| Compound | Symmetry | System | Functional | Remark | Result |
|---|---|---|---|---|---|
| zinc blende gallium(III) antimonide | #216 | Sb vacancy, in the q = +3 charge state | PBEsol | a lower structure may have been missed; this charge state may not be the stable one | vacancy–Ga distance (4 nearest Ga atoms) 3.20 angstrom |
| F-covered monoclinic HfO2(-111), 18.3 F atoms/nm² | - | top Hf atom (originally bonded to 6 F; already out on the surface, 6.3 Å from its lattice site) carrying 3 acac (the surface has 3 F fewer), with surface reconstruction, 1.31 nm² surface cell | r2SCAN+rVV10 | crowded by its periodic images; the surface has many rebuilt forms, and lower ones may exist; the surface is metastable, as it has a lower form | Bader charge on Hf 2.83 e; Q_Bader(ligands, total) -1.81 e; distance the Hf atom is displaced outwards -0.03 angstrom; minimum bond length of the Hf atom to the surface 2.10 angstrom; remaining back-bond count of the Hf atom to the surface 2 |
| gas-phase formation of Sn(NH2)2 and HCl from Sn(NH2)Cl and NH3 by protonolysis | - | - | PBE0-D3(BJ)//ωB97X-D3(BJ) | - | ΔH_r(T = 298 K) 104.5 kJ mol⁻¹ |
| SiO2/Si0.75Ge0.25(110) strained to Si | - | Si dangling bond (backed by three Si, a centre of the Pb family) near the interface, 0.7 Å into the Si0.75Ge0.25 from interface 2, total charge 0, reaction: Si-H + HF → Si-F + H2 | HISS + transition-state theory with a kT/h prefactor | one path at one site in one model; an end point may not be fully relaxed; the path dips below its start; not checked against measurements | log10(k_f/s⁻¹) with zero-point energy correction at 125 °C -5.2; log10(k_f/s⁻¹) with zero-point energy correction at 400 °C 2.4 |
| niobium metal | #229 | hafnium on a lattice site | optB86b-vdW on r2SCAN geometries | not checked against measurements | Hf defect formation energy (reference: elemental bulk Hf) 0.23 eV |
| diamond-cubic germanium | - | platinum on a lattice site, at the measured lattice, charge +1, spin 1/2, about C3v symmetry, nucleus: Ge with 4 Ge at 2.45 Å, 6.14 Å from the atom with the most spin, mean of 3 alike | HSE06 | sensitive to the k-mesh; rough, as it's sensitive to the k-mesh; the isotropic part lacks core polarization | ⁷³Ge A-tensor principal component with the smallest absolute value -14.0 MHz; principal HFCC A(⁷³Ge), intermediate in magnitude -14.3 MHz; largest-magnitude principal value of the ⁷³Ge hyperfine tensor -18.2 MHz |
| amorphous indium gallium zinc oxide with an atomic ratio of In:Ga:Zn = 10:1:1 | - | In atom (bonded to 6 O; 3.88 Å from the defect) at an O vacancy holding two H (charge +2; as one H on metal and a hydroxyl; the missing O was bonded to 2 Ga and 1 Zn; nearest metals Ga at 1.8 Å, Zn at 1.9 Å, Ga at 2.8 Å, Ga at 3.2 Å and In at 3.5 Å) | r2SCAN | not checked against measurements; a learned potential made the glass; without the cell's charged background, about 0.2 eV higher per unit of positive charge; with the core hole its sign may differ | ΔE_B(In 1s, initial state) with respect to the pristine-film In average -0.10 eV; In 1s BE shift (initial state only, same atom, defective minus pristine) -0.03 eV |
| O-vacancy defect near the interface of an amorphous HfO2 film on amorphous Al2O3 | - | 0.9 Å from interface 1 in a-Al2O3, coordinated by 2 Al and 1 Hf | HSE06 | one site in one model; a metastable level; a lower structure may be missing; this method missed its lab check | (+2/+1) charge transition level above the VBM of amorphous HfO2 3.96 eV; CTL (+2/+1) depth below the a-HfO2 CBM 1.59 eV; (+2/+1) charge transition level above the VBM of amorphous Al2O3 4.08 eV; CTL (+2/+1) depth below the a-Al2O3 CBM 1.36 eV |
| hydroxylated α-Al2O3(1-102) surface with 4.1 terminal and 4.1 bridging OH groups per nm² | - | C atom (bonded to 3 H and C) of intact adsorbed acetic acid, at a coverage of 0.82/nm² | r2SCAN ΔSCF on r2SCAN+rVV10 geometries | not checked against measurements; a bond of the surface opens | ΔE_B(C 1s) relative to C coordinated by 3 H and one C in AcOH gas -1.54 eV; C 1s BE shift due to initial-state effects (ref. C bound to 3 H and C in AcOH vapour) -0.29 eV; relaxation contribution to the C 1s chemical shift, referenced to carbon bonded to 3 H and one C in the free AcOH molecule -1.25 eV |
| copper | #225 | substitutional-interstitial Co-O pair (Co on the Cu site), 108-site supercell, pair separation 3.14 Å, 3 common host neighbors, O coordinated by 6 Cu | RPBE on rescaled r2SCAN geometries | not checked against measurements | E_bind (> 0 attractive, < 0 repulsive) -0.076 eV |
| indium gallium zinc oxide | #10 | lithium at the zinc position complexed with a fluorine interstitial, Ga and Zn ordered in rows, charge -1, spin 1/2, about C1 symmetry, nucleus: Ga with 1 F at 1.87 Å and 5 O at 1.90 to 2.14 Å, 2.14 Å from the atom with the most spin | HSE06 | the isotropic part lacks core polarization | principal value of A(⁶⁹Ga) closest to zero -39.0 MHz; middle principal value of A(⁶⁹Ga) by magnitude -41.2 MHz; largest-magnitude principal value of the ⁶⁹Ga hyperfine tensor -41.7 MHz |
| α-quartz germanium oxide | #152 | nitrogen at the oxygen position complexed with a hydrogen interstitial, charge +1, spin 1/2, about C1 symmetry, nucleus: O with 2 Ge at 1.74 to 1.75 Å, 3.27 Å from the atom with the most spin | PBEsol on HSE06 geometries | - | isotropic hyperfine parameter a for ¹⁷O -3.15 MHz; anisotropic part b of the ¹⁷O hyperfine interaction (A∥ = a_iso + 2b) -2.58 MHz; electric quadrupole interaction constant eQV_zz/h of O-17 -7.04 MHz; spin-up minus spin-down electron count in the atom's Voronoi cell 0.016 electrons |
| a free-standing (011) film of 8 cation layers cut from polar orthorhombic (Pca21) ZrO2 | - | polar axis c, at -1.5% biaxial strain, bare | one-shot HSE06 on r2SCAN+rVV10 orbitals and geometries | not checked against measurements; includes the effect of the field from its faces' net charge; it may have no barrier to the lower form; only metastable | surface excess energy per unit area, averaged over both sides and referenced to the equally strained crystal 1.718 J m⁻²; total energy minus that of the strain-free bulk P21/c structure 569.0 meV per cation |
| In-Zn-O in the amorphous phase (In:Zn at. ratio 1:3) | - | Zn atom (bonded to 4 O; 3.31 Å from the defect) at an O vacancy with one H 3.4 Å away (charge -1; as H on metal; the missing O was bonded to 3 In and 1 Zn; the metals nearest to the vacant site are In at 1.7 Å, Zn at 2.0 Å, Zn at 2.2 Å, Zn at 2.7 Å and Zn at 3.0 Å) | LAK on r2SCAN geometries | such values missed their lab check; a learned potential made the glass; it may ionize in a larger cell; metals trap two of the electrons, and in HSE06 such forms are almost never as stable as charge +1 | zinc-67 quadrupolar coupling C_Q 16.4 MHz |
| amorphous In-Ga-Zn oxide (In:Ga:Zn = 2:3:1) | - | H atom (neighbours Zn at 1.65 Å (which has 4 O), Ga at 1.69 Å (4 O); nearest O at 2.35 and 2.46 Å) at interstitial H (charge -1; as H on metal; nearest metals Zn at 1.6 Å, Ga at 1.7 Å, Ga at 3.2 Å, Ga at 3.5 Å and Zn at 3.6 Å) | HSE06 on r2SCAN geometries | such values missed their lab check, which had only other elements; a learned potential made the glass; usually not the lowest form at this charge | ²H quadrupole coupling C_Q (eQV_zz/h) 0.091 MHz; asymmetry parameter η of the electric field gradient tensor 0.14 |
| bixbyite yttrium(III) oxide | - | hafnium at the yttrium position complexed with interstitial oxygen, charge -1, on the Y site with 6 O at 2.25 to 2.33 Å, atom: Y with 7 O at 2.24 to 2.46 Å, 2.3 Å from the defect | r2SCAN | - | net Bader charge on Y in the ground state 2.22 e; shift in the QTAIM atomic charge of Y from its value in the defect-free crystal 0.02 e |